DFT results

Compound	Space group	Case	Functional	Minimum Ar-Ti distance [Å]	Minimum Ar-Si distance [Å]	Ar offset from the closest perfect-lattice Si position (a vacancy) [Å]
Si₂Ti	No. 63	Ar in an interstitial position, most favorable site, Ar coordination: 2 Ti + 7 Si, host Si off-lattice	r2SCAN	2.30	2.54	0.77